DFT results

With DFT-r2SCAN, we obtain for the (110) surface plane of orthorhombic Ge₂NdNi in No. 63 (NM calculation) a surface energy σ of 1.22 J/m².
With DFT-r2SCAN, we obtain for the (02-21) surface plane of rhombohedral O₁₃Sc₂Zr₅ in No. 146 a surface energy σ of 1.38 J/m².
Calculations on the (010) surface plane of orthorhombic PtSn₄ in No. 68 with DFT-PBEsol yield a surface energy σ of 0.48 J/m².
Calculations on the (100) surface of tau-MnAl in P4/mmm with DFT-r2SCAN yield a surface energy σ of 1.91 J/m².
With DFT-r2SCAN, we obtain for the (111) surface plane of tetragonal CoNb₄Si in No. 124 (NM calculation) a surface energy σ of 2.69 J/m².
With DFT-r2SCAN, we obtain for the (130) surface plane of orthorhombic CHf₃Si in No. 63 a surface energy σ of 1.93 J/m².
Calculations on the (01-18) surface plane of rhombohedral S₂Sb₂Te in No. 160 with r2SCAN+rVV10 yield a surface energy σ of 0.29 J/m².
Calculations on the (210) surface plane of tetragonal P₆Rh₇Sr₂ in No. 113 with DFT-r2SCAN yield a surface energy σ of 1.22 J/m².